Computed values

| Formula | Symmetry | System | Theory | Remark | Result |
|---|---|---|---|---|---|
| SrHOBr | No. 186 | - | LDA | - | harmonic mean of the directional hole effective masses 1.243 m0 |
| Y2Cu2Ga intermetallic | No. 65 | - | AM05 | doubtful: it includes the strain energy of another functional's geometry | ΔH_f -0.38 eV atom⁻¹ |
| C8H6I4 | No. 2 | - | SCAN | - | harmonic mean of the directional hole effective masses 1.220 m0 |
| cesium potassium sulfide CsK3S2 | No. 69 | - | MACE-MPA-0 (machine-learned potential) | - | ΔH_f -1.03 eV atom⁻¹ |
| chalcopyrite silver aluminum sulfide | - | biaxial ε_∥ = -2%, (100) plane | PBEsol+D3 | - | strain energy per atom 3.364 meV/atom; half-trace of the in-plane stress tensor (compression negative) -1.328 GPa |
| Nb4Mo8IrRh3 | Cm | +3% biaxial strain in the (001) plane, other dimensions held | SevenNet-0 (machine-learned potential) | - | strain energy per atom 47.88 meV/atom; half-trace of the in-plane stress tensor (compression negative) 14.73 GPa |
| lead zinc selenide PbZn4Se5 | No. 139 | - | r²SCAN | - | computed E_g 0.00 eV |
| C8H26Al2N4 | P-1 | at 3 GPa | DSH | - | computed E_g (direct) 7.119 eV |